r2SCAN+rVV10 run on bare Ru(0001), reaction Ru(chd)(CO)3 → C9H7O3Ru* + H* (by C-H scission; Ru(chd)(CO)3 = tricarbonyl(1,3-cyclohexadiene)ruthenium) at a full inhibitor layer of ethanol (bound by EtOH → C2H5O* + ½ H2; 5.7 per nm²), less one molecule per cell,, 1.57 nm² cell (remark: an unconfirmed saddle; the inhibitors move aside, over an unknown barrier) finished: QTAIM charge of the reacting Ru atom at the transition state = 0.04 e, QTAIM charge of the reacting C atom at the transition state = -0.22 e, QTAIM charge of the reacting H atom at the transition state = 0.02 e